Simulation summary

compound; symmetry; case; functional; result; expt.
MgCdHg2Se4; I-42m; -0.8% uniaxial strain along [100]; HSE06; "calculated smallest direct gap 1.066 eV; energy relative to the unstrained cell 0.152 meV/atom; uniaxial stress, positive in tension -0.209 GPa"; -
SrBaS2O8; No. 148; at 5 GPa; r²SCAN; calculated smallest direct gap 7.123 eV; -
MgAl2GeN4; Pm; -; HSE06; calculated smallest direct gap 3.686 eV; -
CsGeTeS2; No. 1; -; LDA; calculated smallest direct gap 1.210 eV; -
SrCaSc4O8; F-43m; -; r2SCANh; calculated smallest direct gap 5.475 eV; -
Na2CsP; No. 160; -; SCAN0; calculated smallest direct gap 1.380 eV; -
Li3AlGa2O6; P-31m; -; GW (G0W0 from r2SCAN); calculated smallest direct gap 7.334 eV; -
Ga3InTe3S; No. 156; +1% biaxial strain in the (0001) plane; PBEsol+D3(BJ); calculated smallest direct gap 0.376 eV; -
Cd4HgS3Se2; Imm2; -; r2SCAN0; calculated smallest direct gap 2.257 eV; -
ZnAg2GeS4; No. 7; -; DD-PBE0; calculated smallest direct gap 2.293 eV; ZnAg2GeS4 (tetragonal, I-42m): band gap = 2.5 eV
Al3In2N5; No. 160; at 5 GPa; HSE06; calculated smallest direct gap 2.178 eV; -
ZnTl2GeS4; No. 121; on the lattice of Tl2CdGeS4; evGW0@PBEsol; calculated smallest direct gap 1.840 eV; -
InAlS3; R3m; +1.5% biaxial strain in the (0001) plane; LDA; calculated smallest direct gap 1.696 eV; -
AlGaAs2; No. 11; -; HSE06; calculated smallest direct gap 0.901 eV; -
Sn2ZrS3Se3; No. 156; -0.75% uniaxial strain along [11-20]; HSE06+D3(BJ); "calculated smallest direct gap 1.814 eV; energy relative to the unstrained cell 0.508 meV/atom; uniaxial stress, positive in tension -0.952 GPa"; -
W2InScN6; No. 6; -3% biaxial strain in the (100) plane; PBEsol; calculated smallest direct gap 1.461 eV; -
CaWO4; I41/a; -; DD-RSH-CAM; calculated smallest direct gap 7.500 eV; -
AlRbC2O6; No. 148; on the lattice of KAlC2O6; LDA; calculated smallest direct gap 4.540 eV; -
Mg2OS; No. 59; -; HSE06; calculated smallest direct gap 4.375 eV; -
t-VLaO4; -; -; rMGGAC; calculated smallest direct gap 3.967 eV; -
SiC; P3m1; -1.5% biaxial strain in the (11-20) plane; HSE06; "calculated smallest direct gap 3.817 eV; energy relative to the unstrained cell 8.651 meV/atom; mean in-plane stress, positive in tension -9.158 GPa"; unstrained SiC (cubic, F-43m): smallest direct gap = 6.0 eV (300 K)
InGaAlAs3; Cc; on the lattice of InGaAlP3; LDA; calculated smallest direct gap 1.340 eV; -
BaP; No. 12; -; HSE06; calculated smallest direct gap 0.414 eV; -
ZnBeTe2; No. 156; -; M05; calculated smallest direct gap 3.544 eV; -